Cd$_5$S$_2$SeTe$_2$ [R3m], biaxially strained by -1% in the (0001) plane; GGA-PBEsol; a: 4.300 Å; lattice parameter c: 53.83 Å; crystal density: 5.550 g/cm^3; avg. NN distance r$_{NN}$: 2.618 Å; shortest bond length from Cd to its first coordination sphere: 2.526 Å; longest center-to-vertex distance in the Cd coordination polyhedron: 2.811 Å